First-principles data

| compound | case | theory | remark | quadrupole coupling C_Q of ¹⁷O [MHz] |
|---|---|---|---|---|
| amorphous 4:1:1 indium-gallium-zinc oxide | O atom (bonded to 3 In and 1 Ga; 2.78 Å from the defect) at an O vacancy (charge 0; the missing O was bonded to 3 In and 1 Ga; nearest metals Ga at 1.5 Å, In at 1.8 Å, In at 2.3 Å, In at 2.8 Å and In at 3.8 Å) | LAK on r2SCAN geometries | such values missed their lab check; a learned potential made the glass | 2.94 |
| amorphous 1:3:6 indium-gallium-zinc oxide | O atom (bonded to 2 Ga and 1 Zn; 2.86 Å from the defect) at an O vacancy holding two H (charge +2; as one H on metal and a hydroxyl; the missing O was bonded to 1 In, 1 Ga and 1 Zn; nearest metals Ga at 2.1 Å, Zn at 2.5 Å, In at 2.7 Å, Zn at 3.3 Å and Ga at 3.5 Å) | HSE06 on r2SCAN geometries | such values missed their lab check; a learned potential made the glass | 4.96 |
| amorphous 1:1:2 indium-gallium-zinc oxide | O atom (bonded to 1 In and 2 Zn; 3.06 Å from the defect) at an O vacancy holding two H (charge +2; as one H on metal and a hydroxyl; the missing O was bonded to 1 In and 3 Zn; nearest metals Zn at 2.0 Å, Zn at 2.0 Å, In at 2.1 Å, Zn at 2.4 Å and Zn at 3.6 Å) | LAK on r2SCAN geometries | such values missed their lab check; a learned potential made the glass | 4.41 |
| amorphous 1:1:4 indium-gallium-zinc oxide | O atom (bonded to 1 In and 3 Zn; 2.91 Å from the defect) at an O vacancy (charge 0; the missing O was bonded to 1 In, 1 Ga and 1 Zn; nearest metals Ga at 1.4 Å, Zn at 1.5 Å, In at 2.8 Å, Ga at 3.3 Å and Zn at 3.5 Å) | HSE06 on r2SCAN geometries | such values missed their lab check; a learned potential made the glass | -3.51 |